1. pristine (0001) facet of α-phase Al2O3, surface O atom (bonded to 4 Al; level with the adsorbate-free surface's top heavy atom) beside reacted WCl6 (split into Cl5OW (with O from the slab, on Al) and Cl (on Al)), coverage 0.73 × 10¹⁴ cm⁻²: PBEsol ΔSCF on r2SCAN+rVV10 geometries (remark: its lab check passed, but had no case like this; other products may be lower) core-level O 1s binding energy (from the vacuum level of the adsorbate-free surface, calibrated to one measured line) 536.69 eV, core-level O 1s binding-energy shift (relative to the substrate's own line) 1.22 eV
2. HfO2(-111) (monoclinic, hydroxylated, 2.3 terminal OH nm⁻² + 2.3 bridging OH nm⁻²), surface O atom (bonded to 3 Hf, and to Hf of the adsorbate; 1.4 Å below the adsorbate-free surface's top heavy atom) beside the adsorbed product of the step O-HfBr3* + H2O → O-HfBr2(OH)* + HBr (earlier: HfBr4 binds at O-H and loses Br as HBr), coverage 0.76 × 10¹⁴ cm⁻²: HSE06 ΔSCF on r2SCAN+rVV10 geometries (remark: its lab check passed, but had no case like this; the product may have lower forms) core-level O 1s binding energy (from the vacuum level of the adsorbate-free surface, calibrated to one measured line) 535.10 eV, core-level O 1s binding-energy shift (relative to the substrate's own line) -0.10 eV
3. (101) surface of α-cristobalite SiO2 with a single-silanol density of 4.9 nm⁻², O atom (in C3H11AlNO3; bonded to 2 O) of the adsorbed product of the step O-AlH2(NMe3)* + O3 → O-AlH(NMe3)(OOOH)* (earlier: AlH3(NMe3) binds at O-H and loses H as H2), coverage 0.61 × 10¹⁴ cm⁻²: r2SCAN ΔSCF on r2SCAN+rVV10 geometries (remark: its lab check passed, but had no case like this; the product may have lower forms; less sure, as electrons probably drifted into a level that the hole pulls down) core-level O 1s binding energy (from the vacuum level of the adsorbate-free surface, calibrated to one measured line) 541.65 eV, core-level O 1s binding-energy shift (relative to the substrate's own line) 3.67 eV, final-state (screening) part of the O 1s shift (relative to the substrate's own line) -0.10 eV